PtSc$_6$Cl$_{10}$ (P$\bar{1}$) by r2SCAN meta-GGA -> ΔH$_f$ -2.12 eV per atom
Tl$_2$Ba$_3$Mo$_3$Re$_2$O$_{20}$ (I4$_1$/a) by r2SCAN meta-GGA -> ΔH$_f$ -2.31 eV per atom
Ti$_2$IrPtGe$_2$ (P$\bar{4}$m2) by r2SCAN meta-GGA -> ΔH$_f$ -0.86 eV per atom
Hf12HgTl2Pb4B6Bi3 (Pmm2) by r2SCAN+rVV10 -> ΔH$_f$ -0.50 eV per atom
SnSe (Cmc2$_1$) by HSE06+D3 -> ΔH$_f$ -0.50 eV per atom; vs experiment: SnSe (Pnma): formation enthalpy -21.5 kcal/mol, or -0.466 eV/atom (298 K)
Bi$_2$Pd$_3$S$_6$ (P$\bar{3}$m1) by rev-vdW-DF2 -> ΔH$_f$ -0.34 eV per atom
LiGdCu$_8$Cd$_2$Sn$_4$Se$_4$S$_{12}$ (Pm) by r2SCAN meta-GGA -> ΔH$_f$ -0.63 eV per atom
Pt$_3$Ga$_2$Si$_4$ (P$\bar{3}$m1) by r2SCAN meta-GGA -> ΔH$_f$ -0.54 eV per atom
Fe$_5$AsTe$_3$ (P4mm) by r2SCAN meta-GGA -> ΔH$_f$ -0.05 eV per atom
ScFeRh$_2$ (Fm$\bar{3}$m) by r2SCAN meta-GGA -> ΔH$_f$ -0.61 eV per atom
Ti$_4$KGeO$_2$Te$_2$ (P4mm) by r2SCAN meta-GGA -> ΔH$_f$ -1.50 eV per atom
CuHgBe2InTe5 (P1) by HSE06 hybrid DFT -> ΔH$_f$ -0.40 eV per atom
LiTiB$_3$ (R$\bar{3}$m) by r2SCAN meta-GGA -> ΔH$_f$ -0.76 eV per atom
Ir$_2$SnSb (P$\bar{6}$m2) by r2SCAN meta-GGA -> ΔH$_f$ -0.26 eV per atom
Cu$_{29}$Be$_3$Ge$_4$ (Cm) by r2SCAN meta-GGA -> ΔH$_f$ 0.03 eV per atom
ZrAsP (Pmma) by r2SCAN meta-GGA -> ΔH$_f$ -1.00 eV per atom
LuTi$_2$N$_2$ (Immm) by r2SCAN meta-GGA -> ΔH$_f$ -1.64 eV per atom
AuIn2 (Fm-3m) by GGA-PBEsol -> ΔH$_f$ -0.25 eV per atom; vs experiment: formation enthalpy -18 kcal/mol (298.15 K)
ScZr3O3 (Pm-3m) by r2SCAN meta-GGA -> ΔH$_f$ -2.47 eV per atom
Sr$_3$LaZr$_4$AsO$_{11}$ (P2$_1$) by r2SCAN meta-GGA -> ΔH$_f$ -3.39 eV per atom
GdGa (Cmcm) by r2SCAN meta-GGA -> ΔH$_f$ -0.71 eV per atom
Hf$_2$NbC$_3$ (P6$_3$/mmc) by r2SCAN meta-GGA -> ΔH$_f$ -0.79 eV per atom
chalcopyrite LiGaTe$_2$ by r2SCAN+rVV10 -> ΔH$_f$ -0.72 eV per atom
PtGaSi (P4/nmm) by r2SCAN meta-GGA -> ΔH$_f$ -0.57 eV per atom
CaGd2Mg2Si3O12 (I41/acd) by r2SCAN meta-GGA -> ΔH$_f$ -3.35 eV per atom
K7LiSi8 (Pa-3) by r2SCAN meta-GGA -> ΔH$_f$ -0.17 eV per atom
AlB2-type CrB2 (P6/mmm) by r2SCAN meta-GGA -> ΔH$_f$ -0.35 eV per atom; vs experiment: formation enthalpy -30 kcal/mol (298 K)
Y$_5$Rh$_2$Pd$_{13}$ (P4/mmm) by r2SCAN meta-GGA -> ΔH$_f$ -0.81 eV per atom
BiAs$_2$P$_7$ (P2$_1$/c) by HSE06 hybrid DFT -> ΔH$_f$ 0.03 eV per atom
CoNi$_3$N (Pm$\bar{3}$m) by r2SCAN meta-GGA -> ΔH$_f$ 0.08 eV per atom
Ti$_8$N$_5$ (Pmm2), spin-restricted by r2SCAN meta-GGA -> ΔH$_f$ -1.60 eV per atom
Pt$_3$AlSi$_5$ (Imm2) by r2SCAN meta-GGA -> ΔH$_f$ -0.58 eV per atom